1. amorphous In-Ga-Zn-O (In:Ga:Zn = 1:3:2), O atom (bonded to 1 In and 2 Zn; to 2 In and 2 Zn without the defect; 3.48 Å from the defect) at interstitial H (charge -1; as a hydroxyl; nearest metals Zn at 2.6 Å, Zn at 2.7 Å, Ga at 2.7 Å, In at 2.8 Å and Ga at 2.9 Å): r2SCAN (remark: not checked against measurements; a learned potential made the glass; metals trap two of the electrons, and in HSE06 such forms are almost never as stable as charge +1; without the cell's charged background, about 0.2 eV higher per unit of positive charge; with the core hole its sign may differ) initial-state O 1s core-level shift (CLS) from the mean O binding energy in the defect-free film -0.64 eV, initial-state chemical shift of the O 1s XPS binding energy from the same atom's defect-free value -0.23 eV